rev-vdW-DF2 run on CdPtCl6 (R-3m, #166) finished: average volume per atom = 28.8 Å3/atom
PET-MAD-S 1.6+D3(BJ) (machine-learned potential) run on MgCd4ZnTe6 (Cm), -0.5% biaxial strain in the (001) plane finished: average volume per atom = 33.0 Å3/atom
PBE+D3(BJ) run on Ag2Al3 (P-3m1, #164) finished: average volume per atom = 17.6 Å3/atom
PET-OMat-S (machine-learned potential) run on HfNi2Si2 (I4/mmm, #139), +1.6% biaxial strain parallel to (001) finished: average volume per atom = 13.7 Å3/atom